First-principles data

[r2SCAN meta-GGA] TlPF6 [R-3]: 6s-projected electron count per Tl site in the occupied bands = 2.0, Tl 6s-band center vs. VBM (occupied states) = -0.66 eV, 6p-projected electron count per Tl site in the occupied bands = 0.3, Tl 6p-band center vs. VBM (occupied states) = -3.64 eV, 3p-projected electron count per P site in the occupied bands = 0.8, P 3p-band center vs. VBM (occupied states) = -6.16 eV
[r2SCAN+rVV10] BaZnCl₄ [Pbcn]: conduction-band density-of-states effective mass = 0.50 m_e, effective density of states for electrons at T = 300 K = 8.8e+18 per cm³, energy separation to the next conduction band = 0.32 eV, hole effective mass = 2.8 m_e, density of states effective mass of holes = 2.7 m_e, effective density of states for holes at T = 300 K = 1.1e+20 per cm³
[HSE06 hybrid DFT] K₅MnCl₈ [Cmmm]: theoretical smallest direct band-gap energy E_g,dir = 2.02 eV
[r2SCAN meta-GGA] Ba4RuIr2O10 [Cmc21], 193Ir Mössbauer spectrum: average isomer shift relative to Ir metal = -1.12 mm/s